Computed values

BeCN2 (space group I-4m2)
functional: r2SCAN, of the electrons alone, at long wavelengths
RI: 1.869
refractive index anisotropy (Δn): 0.649